First-principles data

Task: estimate the HSE06+D3 result for a two-dimensional (2D) nanosheet of monoclinic Hf2 S8 Ti1 Zr1 (space group Pm) (2 monolayers).
Answer: calculated energy gap 1.5 eV

Q: What does BEEF-vdW give for orthorhombic Ir1 Mo1 Ru5 W1 (space group Amm2)?
A: The calculated energy gap is 0.0 eV.

Q: What does HSE12s give for trigonal Hf2 S6 Sn1 (space group P3̄1m)?
A: The calculated energy gap is 1.5 eV.

Task: estimate the WC result for hexagonal C2 P1 Sn1 Ta4 (space group P6̄m2).
Answer: calculated energy gap 0.0 eV

Task: estimate the DFT (r2SCAN) result for a (110)-oriented slab of Al1 Cu1 Ni1 Ti1 (thickness ≈ 8 Å, Ir substituted for the outermost Al).
Answer: calculated energy gap 0.0 eV

Q: What does sX-LDA give for the (100) surface of RbKMgH4 (space group I4mm) (8.1 Å film)?
A: The calculated energy gap is 3.0 eV.

Q: What does vdW-DF3-opt2 give for the (001) surface of MgIn2 (space group C2/c) (13.7 Å film)?
A: The calculated energy gap is 0.0 eV.

Task: estimate the HISS result for KAsF6 (space group R-3m).
Answer: calculated energy gap 9.4 eV

Q: What does DFT (PBEsol) give for the (100) surface of K3H2F (space group Immm) (3.9 Å film)?
A: The calculated energy gap is 3.0 eV.

Task: estimate the TASK result for monoclinic Au1 Cu2 Pd2 (space group C2/m).
Answer: calculated energy gap 0.0 eV

Q: What does DFT (PBEsol) give for the (110) face of tetragonal Pd2 Ti1 Zn3 (space group P4mm) (film thickness 9.0 Å)?
A: The calculated energy gap is 0.0 eV.

Task: estimate the DFT-LDA result for monoclinic C4 Hf4 N1 Zr4 (space group C2/m).
Answer: calculated energy gap 0.0 eV

Q: What does DFT (r2SCAN) give for the (110) face of tetragonal Au5 Ba4 Sr1 (space group P4/mmm) (film thickness 8.3 Å)?
A: The calculated energy gap is 0.0 eV.

Task: estimate the HISS result for hexagonal Si2 Th1 (space group P6/mmm).
Answer: calculated energy gap 0.0 eV
Experimentally, it has a band gap of 0 eV (β, a metal, no gap).

Task: estimate the AM05 result for the (010) surface of Ba2AuCu (space group Amm2) (6.8 Å film).
Answer: calculated energy gap 0.0 eV

Q: What does hybrid DFT (HSE06) give for cubic At1 Na1 O6 Sr2 (space group Fm3̄m)?
A: The calculated energy gap is 3.0 eV.